Computed values

We ran harmonic transition-state theory on RPBE//rev-vdW-DF2 on the reaction BHBr2* → BBr2* + H* on Mo(111) (remark: only an estimate, as no saddle converged; further bonds break past the saddle) and found that its log10 of the reverse rate coefficient in s⁻¹ per surface site at 300 °C, for unit coverages of the reacting species is 9.9. When the reaction SiH$_3$Cl* → SiH$_3$* + Cl* on Ru/Si-terminated CsCl-type RuSi(110) with 3.1 PF$_3$ per nm² preadsorbed (cell cross-section 0.97 nm^2) is calculated with harmonic transition-state theory on r2SCAN+rVV10//rev-vdW-DF2 (remark: the same calculation in rev-vdW-DF2 missed its lab check on clean surfaces' barriers; the barrier may be too high, as the path starts above the reactants' lowest state), the log10 of the reverse rate coefficient in s⁻¹ per surface site at 300 °C, for unit coverages of the reacting species is 6.0 and the log10 of the reactive uptake coefficient at 300 °C, excluding site blocking by the layer is 0.0. When the reaction SiH2I2* → SiHI2* + H* on Si-terminated NbSi2(10-12) precovered with 3.9 N(CH3)2 per nm² (1.53 nm² cell) is calculated with harmonic transition-state theory on RPBE//rev-vdW-DF2 (remark: the surface itself rearranges; a bond is so stretched that an adsorbate may be little more than its pieces; the layer rearranges into a higher form than its reference, and a lower one may exist; an adsorbed state may be short-lived; only an estimate, as no saddle converged), the log10 of the reverse rate coefficient in s⁻¹ per surface site at 300 °C, for unit coverages of the reacting species is 1.3. When the reaction Rh(hfac)(CO)2* + O* → Rh(CO)2* + CF3C(O)2CHC(CF3)O* on Rh(111) (hfac: hexafluoroacetylacetonate) is calculated with harmonic transition-state theory on rev-vdW-DF2 (remark: this method missed its lab check on barriers; a ligand is bound by another atom than usual; the saddle is only one stage's, and another may be higher; DFT didn't follow the whole path), the log10 of the reverse rate coefficient in s⁻¹ per surface site at 300 °C, for unit coverages of the reacting species is 9.7.